Calculated properties

Al4 Sr1 [I4/mmm] was studied in r²SCAN, where its resistivity rise at 300 K equals 0.37 % per K, its resistivity at 77 K equals 3.6 μΩ cm, its resistivity of 8nm wire along best of three axes at 300 K equals 36 μΩ cm, its current weighted mean free path at 300 K equals 11 nm, its Drude lifetime at 300 K equals 12 fs and its electronic thermal conductivity by Wiedemann Franz at 300 K equals 34 W/(m K).
AuGa2 [Fm-3m] was studied in PBEsol with spin–orbit coupling, where its resistivity rise at 300 K equals 0.35 % per K, its resistivity at 77 K equals 2.1 μΩ cm, its resistivity of 8nm wire along best of three axes at 300 K equals 21 μΩ cm, its current weighted mean free path at 300 K equals 11 nm, its Drude lifetime at 300 K equals 8.9 fs and its electronic thermal conductivity by Wiedemann Franz at 300 K equals 69 W/(m K).
Within r²SCAN, In3 Pt2 [P3̄m1] is found to have a resistivity rise at 300 K of 0.34 % per K, a resistivity at 77 K of 1.9 μΩ cm, a resistivity of 8nm wire along best of three axes at 300 K of 24 μΩ cm, a current weighted mean free path at 300 K of 21 nm, a Drude lifetime at 300 K of 18 fs and an electronic thermal conductivity by Wiedemann Franz at 300 K of 80 W/(m K).
Within r²SCAN, TiO [P-62m] is found to have a resistivity rise at 300 K of 0.45 % per K, a resistivity at 77 K of 1.7 μΩ cm, a resistivity of 8nm wire along best of three axes at 300 K of 68 μΩ cm, a current weighted mean free path at 300 K of 24 nm, a Drude lifetime at 300 K of 53 fs and an electronic thermal conductivity by Wiedemann Franz at 300 K of 29 W/(m K).
Within r²SCAN, Al1 C1 Y1 [Cmcm] is found to have a resistivity rise at 300 K of 0.46 % per K, a resistivity at 77 K of 1.9 μΩ cm, a resistivity of 8nm wire along best of three axes at 300 K of 41 μΩ cm, a current weighted mean free path at 300 K of 20 nm, a Drude lifetime at 300 K of 29 fs and an electronic thermal conductivity by Wiedemann Franz at 300 K of 33 W/(m K).
Au1 In1 La1 [P6̄2m] was studied in r²SCAN, where its resistivity rise at 300 K equals 0.34 % per K, its resistivity at 77 K equals 10 μΩ cm, its resistivity of 8nm wire along best of three axes at 300 K equals 37 μΩ cm, its current weighted mean free path at 300 K equals 6.9 nm, its Drude lifetime at 300 K equals 14 fs and its electronic thermal conductivity by Wiedemann Franz at 300 K equals 16 W/(m K).
Within GGA-PBEsol, Al1 Pd5 [Pnma] is found to have a resistivity rise at 300 K of 0.36 % per K, a resistivity at 77 K of 1.5 μΩ cm, a resistivity of 8nm wire along best of three axes at 300 K of 19 μΩ cm, a current weighted mean free path at 300 K of 15 nm, a Drude lifetime at 300 K of 26 fs and an electronic thermal conductivity by Wiedemann Franz at 300 K of 79 W/(m K).
B2 Ru2 Sr1 [I4/mmm] was studied in r²SCAN, where its resistivity rise at 300 K equals 0.40 % per K, its resistivity at 77 K equals 7.8 μΩ cm, its resistivity of 8nm wire along best of three axes at 300 K equals 59 μΩ cm, its current weighted mean free path at 300 K equals 4.9 nm, its Drude lifetime at 300 K equals 14 fs and its electronic thermal conductivity by Wiedemann Franz at 300 K equals 13 W/(m K).
Mg1 Pd1 Sn1 [F4̄3m] was studied in PBEsol with spin–orbit coupling, where its resistivity rise at 300 K equals 0.35 % per K, its resistivity at 77 K equals 1.2 μΩ cm, its resistivity of 8nm wire along best of three axes at 300 K equals 17 μΩ cm, its current weighted mean free path at 300 K equals 15 nm, its Drude lifetime at 300 K equals 14 fs and its electronic thermal conductivity by Wiedemann Franz at 300 K equals 110 W/(m K).
Ag1 Al2 [P3̄m1] was studied in r²SCAN, where its resistivity rise at 300 K equals 0.38 % per K, its resistivity at 77 K equals 0.64 μΩ cm, its resistivity of 8nm wire along best of three axes at 300 K equals 12 μΩ cm, its current weighted mean free path at 300 K equals 21 nm, its Drude lifetime at 300 K equals 15 fs and its electronic thermal conductivity by Wiedemann Franz at 300 K equals 150 W/(m K).
Within PBEsol with spin–orbit coupling, ordered W₀.₂₅Mo₀.₇₅ [R3̄m] is found to have a resistivity rise at 300 K of 0.38 % per K, a resistivity at 77 K of 0.63 μΩ cm, a resistivity of 8nm wire along best of three axes at 300 K of 11 μΩ cm, a current weighted mean free path at 300 K of 14 nm, a Drude lifetime at 300 K of 13 fs and an electronic thermal conductivity by Wiedemann Franz at 300 K of 130 W/(m K).
Zr3ZnO [Cmcm] was studied in r²SCAN, where its resistivity rise at 300 K equals 0.37 % per K, its resistivity at 77 K equals 8.4 μΩ cm, its resistivity of 8nm wire along best of three axes at 300 K equals 34 μΩ cm, its current weighted mean free path at 300 K equals 3.0 nm, its Drude lifetime at 300 K equals 7.3 fs and its electronic thermal conductivity by Wiedemann Franz at 300 K equals 13 W/(m K).